Crystal & Symmetry & Functional & Bulk modulus [GPa] & measured \\
\hline
LaB2O4Cl & P-1, No. 2 & r2SCAN+rVV10 & 83 & - \\
Ti4TaGe3 & P-31m, No. 162 & r2SCAN & 149 & - \\
Ba3YO4 & C2/m, No. 12 & r2SCAN & 84 & - \\
Ni6AlTe2 & I4mm, No. 107 & r2SCAN & 124 & - \\
GaO & Pbca & r2SCAN & 82 & - \\
MoBrCl3 & P-1, No. 2 & r2SCAN+U+rVV10 & 17 & - \\
TlInTe & P3m1, No. 156 & r2SCAN+rVV10 & 25 & - \\
NaLa16Cu15Sb32 & I-42m & r2SCAN & 69 & - \\
Nb2MoB2 & P4/mbm, No. 127 & PBEsol & 280 & - \\
Ti6O2N & P-31m & r2SCAN & 204 & - \\
HgCdTeS & I212121, No. 24 & r2SCAN+rVV10 & 51 & - \\
AlTa2O6 & Cmmm, No. 65 & r2SCAN & 254 & - \\
V2Rh5Si & Pbam & r2SCAN & 251 & - \\
gamma-WO3 & - & r2SCAN+rVV10 & 49 & bulk modulus 27 GPa \\
Cs13Nb2In6As10 & P-1, No. 2 & r2SCAN+rVV10 & 17 & - \\
TlBSe3 & Cc, No. 9 & r2SCAN & 21 & - \\